DFT results

| compound | symmetry | system | functional | remark | result |
|---|---|---|---|---|---|
| B4 Ta1 Zr1 | P6/mmm | - | DFT (r2SCAN) | - | formation energy from the elements -0.88 eV/atom |
| Y2ZnPt3 | R-3m | on the lattice of Y2ZnNi3 | DFT (r2SCAN) | without LO-TO splitting | highest optical phonon frequency at Γ 326 1/cm |
| Al1 C4 Ta2 Ti1 | P2/m | - | rVV10 | - | formation energy from the elements -0.43 eV/atom |
| Pd2Ni4AgAuSn4 | Immm | - | DFT (PBEsol) | - | polycrystalline longitudinal elastic wave velocity v_l 4.386 km/s; polycrystalline transverse sound velocity 2.132 km/s; Debye temperature from elastic constants 274.9 K |
| Ca1 Co1 O1 S1 | Cmc2₁ | +1.5% shear strain between [010] and [100] | PBEsol+DMFT | - | largest local d moment surviving at long times in the paramagnet 2.782 μB; largest instantaneous d-electron local moment 2.826 μB |
| Ca1 Sn3 Te4 | Pm3̄m | - | SG4 | - | B_0 48 GPa |
| Cs2 Li2 Mg1 S4 Zn1 | C222 | - | DFT (PBEsol) | - | polycrystalline transverse sound velocity 2.371 km/s; Debye temperature from elastic constants 274.4 K |
| TaCoIrAl | Pmmm | on the lattice of TaRuIrAl | HSEsol | - | magnetic moment per atom 0.42 μ_B/atom |
| Cd1 F6 Sr1 Zn1 | P312 | +2% biaxial strain in the (0001) plane | DFT (r2SCAN) | - | unit cell dimension a 5.673 Å; cell parameter along the c axis 4.988 Å; calculated density 4.531 g/cm3; average nearest-neighbor distance 2.113 Å; d_min(F–first shell) 2.047 Å; distance from F to its farthest first-shell neighbor 2.450 Å |
| S4 Se6 Sn3 Ti2 | P3m1 | - | r²SCAN+D3(BJ) | without LO-TO splitting | highest optical phonon frequency at Γ 347 1/cm |
| Zr2Rh6B | Fm-3m | - | DFT (PBEsol) | - | intrinsic resistivity at 300 K 14.2 μΩ-cm |
| Fr1 Sc1 Te2 | P6₃/mmc | - | DFT (r2SCAN) | - | formation energy from the elements -1.44 eV/atom |